Task: estimate the ωB97M-V/SMD//B3LYP-D4 with no outer waters result for [CuF(H₂O)₅]²⁺(aq) (octahedral, triplet).
Answer: IAO partial charge of Cu 1.81 e, net charge on the F ligand from IAO population analysis -0.66 e, average intrinsic atomic orbital (IAO) charge per coordinated water molecule 0.17 e, IAO charge on the most positive H 0.455 e and integrated spin density on Cu 1.13